{"compound": "Cs12BiSb3", "space_group": "#221", "method": "DFT-PBE", "remark": "doubtful: the cell and its end members may not have kept one structure", "enthalpy of mixing ΔH_mix from the Fm-3m end members Cs3Sb and Cs3Bi [meV/atom]": 0.511}